First-principles data

Task: estimate the r²SCAN result for B interstitial at the Si-core Lomer dislocation in SiC in F-43m, No. 216 (Burgers vector 1/2⟨110⟩, line along ⟨110⟩, glide plane (001), core structure: 5/7 ring, one defect per 12.3 Å of line) (remark: the crystal between the cell's cores is strongly sheared).
Answer: B nearest-neighbour distance at the dislocation core (q = +1) 1.38 Å, Löwdin atomic charge of B at the dislocation core (defect charge state +1) 0.04 e, core-centre distance of the minimum-energy site, charge +1 0.9 Å and excess Voronoi volume of its most stable site in the clean dislocation core, for charge state +1 15.2 %